Mo (110), bare, reaction [C4H9S]* + AlEt3 → Et* + [C4H9S]AlEt2 (AlEt3 = triethylaluminium) at a full inhibitor layer of butanethiol (bound by BuSH → C4H9S* + ½ H2; 5.9 per nm²), less one molecule per cell,, 1.54 nm² periodic slab model by rev-vdW-DF2//r²SCAN+rVV10 (remark: not checked against measurements; the separated products may be too high) => reaction energy (from the separated reactants to the separated products) 1.15 eV
Ru (0001), bare, reaction Ru(chd)(CO)3 → Ru(chd)(CO)2* + CO* (Ru(chd)(CO)3 = tricarbonyl(1,3-cyclohexadiene)ruthenium) at a full inhibitor layer of pyridine (bound by pyridine → pyridine*; 2.5 per nm²), 1.57 nm² periodic slab model by rev-vdW-DF2//r²SCAN+rVV10 (remark: not checked against measurements; the inhibitors move aside, over an unknown barrier) => reaction energy (from the separated reactants to the adsorbed products) -1.88 eV